r²SCAN gives Ru2O5 (C2/c) a second-order elastic constant C11 of 380 GPa, a second-order elastic constant C12 of 100 GPa, a second-order elastic constant C13 of 80.0 GPa, a second-order elastic constant C22 of 266 GPa, a second-order elastic constant C23 of 136 GPa and a second-order elastic constant C33 of 264 GPa.
r²SCAN predicts that NbRu6Al5 (Cmmm) has an average imaginary part of the interband relative permittivity (800–2500 nm) of 20.
r²SCAN predicts that Zr2SnN (P63/mmc) (remark: metallic, and in good metals electrons carry most of the heat) has an electronic thermal conductivity LσT at room temperature (Wiedemann–Franz) of 36 W/mK, a bulk/shear modulus ratio of 1.90, a P-wave velocity VP of 5.78 km s⁻¹, a shear wave velocity of 3.21 km s⁻¹, a mean sound velocity vm of 3.58 km s⁻¹, a θD of 412 K and an amorphous limit of the lattice thermal conductivity of 1.0 W/mK.
r²SCAN predicts that CsLa(SO4)2 (P-3) has a theoretical energy band gap of 5.4 eV.